When L12 NbRh3 is calculated with DFT (PBEsol), the near-Fermi-level density of states (DOS, window half-width ≈ 0.2 eV) is 0.550 states/eV per atom, the Fermi velocity averaged over the Fermi surface is 5.309 10⁵ m/s, the intraband plasma frequency ω_p (isotropic average) is 5.741 eV and the (ρλ)_avg over directions is 9.241 10⁻¹⁶ Ω m².
We ran DFT (PBEsol) on ZrSn3S8 (R-3m) (ε_[0001] = +1.2%, uniaxial) and found that its calculated lowest direct band-gap energy E_dir is 0.611 eV.